First-principles data

VO3 (threefold site) adjacent to Ti in HfO2 with Δμ(O) = −3 eV | VASP (PBEsol, Makov-Payne) | optical depth of the first electron 2.40 eV | binding energy 0.485 eV